| crystal | symmetry | method | result |
|---|---|---|---|
| Bi$_{2}$SnBa$_{2}$ | P4/mbm | HSE06 | electronic DOS in a window of about ±0.4 eV centered on the Fermi energy 0.394 states/eV per atom |
| CrCsTe$_{2}$ | R$\bar{3}$m | PBEsol+SOC | magnetic moment 0.8 μ_B/atom |